DFT results

Calculations on a Zn atom (bonded to 4 O; 3.28 Å from the defect) at interstitial H (charge -1; as H on metal; nearest metals In at 1.9 Å, Zn at 1.9 Å, Zn at 2.4 Å, In at 2.5 Å and Ga at 3.2 Å) in amorphous In-Ga-Zn oxide (In:Ga:Zn = 5:1:6) with LAK on r2SCAN geometries (remark: such values missed their lab check; a learned potential made the glass; usually not the lowest form at this charge) yield a QCC C_Q for Zn-67 of 25.4 MHz.
With LAK on r2SCAN geometries, we obtain for a Zn atom (bonded to 5 O at 1.93 to 2.25 Å) in amorphous InGaZnO4 cooled from the melt at 3 K/ps (quenched structure 5, no defects) (remark: such values missed their lab check; a learned potential made the glass) a QCC C_Q for Zn-67 of -6.2 MHz.
Calculations on a Zn atom (bonded to 5 O; 2.63 Å from the defect) at interstitial H (charge -1; as H on metal; nearest metals Zn at 1.6 Å, Zn at 1.8 Å, In at 2.2 Å, Zn at 2.6 Å and Zn at 3.4 Å) in amorphous InZnO_x (In/Zn = 1/3) with LAK on r2SCAN geometries (remark: such values missed their lab check; a learned potential made the glass; usually not the lowest form at this charge; includes a lasting rearrangement of the glass) yield a QCC C_Q for Zn-67 of 19.4 MHz.
Calculations on a Zn atom (bonded to 4 O at 1.92 to 2.01 Å) in amorphous In-Ga-Zn oxide (In:Ga:Zn = 1:1:4) (defect-free, quenched sample 4) with r2SCAN with semicore states (remark: such values missed their lab check; a learned potential made the glass) yield a QCC C_Q for Zn-67 of 11.4 MHz.
With DFT (r2SCAN), we obtain for a Zn atom (bonded to 4 O at 1.92 to 2.15 Å) in a-In–Ga–Zn–O with cation ratio In:Ga:Zn = 4:1:1 (quenched structure 2, no defects) (remark: such values missed their lab check; a learned potential made the glass; the sign means little, as η is near 1) a QCC C_Q for Zn-67 of -15.7 MHz and a η (EFG) of 0.95.
Calculations on a Zn atom (bonded to 5 O; 3.49 Å from the defect) at an O vacancy (charge 0; the missing O was bonded to 3 In and 1 Zn; nearest metals Zn at 1.7 Å, In at 1.8 Å, In at 2.2 Å, In at 2.6 Å and Zn at 3.5 Å) in amorphous In-Ga-Zn oxide (In:Ga:Zn = 2:1:1) with LAK on r2SCAN geometries (remark: such values missed their lab check; a learned potential made the glass) yield a QCC C_Q for Zn-67 of 9.7 MHz.
With HSE06 on r2SCAN geometries, we obtain for a Zn atom (bonded to 3 O at 1.85 to 1.93 Å) in a-In–Ga–Zn–O with cation ratio In:Ga:Zn = 1:1:2 (quenched structure 1, no defects) (remark: such values missed their lab check; a learned potential made the glass) a QCC C_Q for Zn-67 of 52.5 MHz.
Calculations on a Zn atom (bonded to 4 O at 1.93 to 2.07 Å) in amorphous Ga-Zn oxide (Ga:Zn = 1:5) (defect-free, quenched sample 1) with r2SCAN with semicore states (remark: such values missed their lab check; a learned potential made the glass) yield a QCC C_Q for Zn-67 of 13.6 MHz.
Calculations on a Zn atom (bonded to 4 O; 2.69 Å from the defect) at interstitial H (charge -1; as a hydroxyl; nearest metals Zn at 2.2 Å, In at 2.5 Å, In at 2.6 Å, Ga at 2.7 Å and Zn at 2.7 Å) in a-In–Ga–Zn–O with cation ratio In:Ga:Zn = 2:2:1 with DFT (r2SCAN) (remark: such values missed their lab check; a learned potential made the glass; metals trap two of the electrons, and in HSE06 such forms are almost never as stable as charge +1; includes a lasting rearrangement of the glass) yield a QCC C_Q for Zn-67 of 17.0 MHz and a η (EFG) of 0.73.
Calculations on a Zn atom (bonded to 4 O; 3.07 Å from the defect) at an O vacancy holding two H (charge +2; as one H on metal and a hydroxyl; the missing O was bonded to 1 In, 1 Ga and 2 Zn; nearest metals Ga at 1.9 Å, Zn at 2.0 Å, Zn at 2.2 Å, In at 3.1 Å and Ga at 3.5 Å) in a-In–Ga–Zn–O with cation ratio In:Ga:Zn = 1:3:6 with HSE06 on r2SCAN geometries (remark: such values missed their lab check; a learned potential made the glass) yield a QCC C_Q for Zn-67 of -14.9 MHz.
Calculations on a Zn atom (bonded to 4 O; 3.30 Å from the defect) at an O vacancy (charge +2; the missing O was bonded to 2 In, 1 Ga and 1 Zn; nearest metals Zn at 2.1 Å, In at 2.4 Å, Ga at 2.5 Å, In at 2.7 Å and Zn at 3.3 Å) in a-In–Ga–Zn–O with cation ratio In:Ga:Zn = 3:1:1 with LAK on r2SCAN geometries (remark: such values missed their lab check; a learned potential made the glass; includes a lasting rearrangement of the glass) yield a QCC C_Q for Zn-67 of 20.1 MHz.
With HSE06 on r2SCAN geometries, we obtain for a Zn atom (bonded to 4 O; 3.48 Å from the defect) at an O vacancy (charge 0; the missing O was bonded to 3 Ga; nearest metals Ga at 1.5 Å, Ga at 1.7 Å, Ga at 2.7 Å, Zn at 3.1 Å and Zn at 3.2 Å) in amorphous GaZnO_x (Ga/Zn = 1/1) (remark: such values missed their lab check; a learned potential made the glass; the sign means little, as η is near 1) a QCC C_Q for Zn-67 of 14.7 MHz.